Simulation summary

| Crystal | System | Method | Remark | Stable charge with the Fermi level at the VBM of GaN [e] | Stable charge with the Fermi level at the CBM of GaN [e] |
|---|---|---|---|---|---|
| an O vacancy near the interface of SiO2 on the polar faces of GaN | 1.2 Å into the amorphous SiO2 from interface 1, the Ga face, (0001), of GaN against SiO2, at a site bonded to 1 Ga + 1 Si | r²SCAN | one site in one model; shallow levels aren't counted | 2 | 0.00 |